CaIr4B4 [P42/nmc, tetragonal] / r2SCAN / colour CIELAB (L*) 77 / colour CIELAB (a*) 2 / colour CIELAB (b*) -1 / colour CIELAB (C*) 2